{"compound": "bare TiN(100)", "system": "surface Ti atom (bonded to 5 N, and to O of the adsorbate; 0.3 Å above the adsorbate-free surface's top heavy atom; one of 4 alike) beside intact adsorbed RuO4, coverage 0.86 per nm²", "method": "r2SCAN+rVV10", "remark": "partly dissociated, with a bond stretched by over 18%", "shortest Ti-N bond distance [Å]": 2.09, "longest Ti–N bond length [Å]": 2.46, "Ti–O bond length to the adsorbate [Å]": 1.73}